zinc blende Si$_{0.5}$Ge$_{0.5}$ [F$\bar{4}$3m], Co interstitial (Co$_{i}$), an ordered alloy, charge +1, spin 1, about Td symmetry, nucleus: Co with 4 Si at 2.45 to 2.46 Å and 6 Ge at 2.80 to 2.81 Å, part of the defect and with the most spin / r²SCAN on HSE06 geometries (remark: transition-metal guests' couplings missed their lab check; the orbital term is left out, and may be large; in a test radical the isotropic part was over 25% off the all-electron value) / isotropic hyperfine coupling constant of ⁵⁹Co: -90.7 MHz / axial hyperfine interaction constant b for Co-59 (A∥ = a + 2b): 0.00 MHz